Calculated properties

We ran PBEsol+DMFT on tetragonal VCu2NaS4 (P-42m, #111) (uniaxial [110] strain of +1.2%) and found that its maximum long-time d-shell magnetic moment in the paramagnetic phase is 0.067 μB and its maximum instantaneous local moment of a d shell is 1.699 μB.